Q: What does r2SCAN+rVV10 give for the MoSi2(001)/Rb2PtC2(10-10) interface (remark: this method failed a lab check: work of separation)?
A: The work of separation W_sep is 0.44 J/m^2.

Q: What does r2SCAN+rVV10 give for the TaSe3(001)/Zr5Al3C(10-10) interface?
A: The work of separation W_sep is 1.80 J/m^2, the minimum distance across the interface d_min is 2.33 angstrom and the contact potential is 0.93 eV.

Task: estimate the r2SCAN+rVV10 result for the TiSe2(0001)/Cu2O(111) interface (remark: this method failed a lab check: work of separation).
Answer: work of separation W_sep 0.73 J/m^2

Q: What does r2SCAN+rVV10 give for the TiTc(100)/HfSiO4(110) interface (remark: this method failed a lab check: work of separation)?
A: The work of separation W_sep is 1.62 J/m^2.

Task: estimate the r2SCAN+rVV10 result for the Pd4Se(100)/CrSb(10-10) interface.
Answer: work of separation W_sep 3.02 J/m^2, minimum distance across the interface d_min 2.54 angstrom and contact potential -0.15 eV

Task: estimate the r2SCAN+rVV10 result for Pm-3m LaAlO3(110) on R-3m RbSmO2(10-14).
Answer: work of separation W_sep 0.92 J/m^2, minimum distance across the interface d_min 2.34 angstrom and interface dipole potential 2.03 eV

Q: What does r2SCAN+rVV10 give for the Zr3O(0001)/ErAs(100) interface?
A: The work of separation W_sep is 2.58 J/m^2, the minimum distance across the interface d_min is 2.80 angstrom and the contact potential is 0.31 eV.

Task: estimate the r2SCAN+rVV10 result for Cd(0001) on NbB(111) (CrB structure).
Answer: work of separation W_sep 2.03 J/m^2, Wad (capped at 2γ_metal) 0.92 J/m^2, contact angle θ 0 degrees and interface spacing 2.27 angstrom